{"compound": "clean NiSi(010) surface (indexed in Pnma with b as the shortest axis)", "system": "Mo atom (bonded to O and 4 Cl, and to Si and Ni of the surface) of intact adsorbed MoOCl4, adsorbed at an areal density of 0.89/nm²", "method": "r²SCAN on r²SCAN+rVV10 geometries", "remark": "the thin slab distorts; the surface is metastable, as it has a lower form; at best metastable, as a reacted form is lower", "Bader atomic charge q(Mo) in the electronic ground state [e]": 1.64, "atoms-in-molecules (AIM) charge on Mo with the core vacancy present and its charge counted [e]": 1.24, "change in adsorbate Bader electron population from the ground state to the core-hole state (overestimates electron transfer)": 1.21}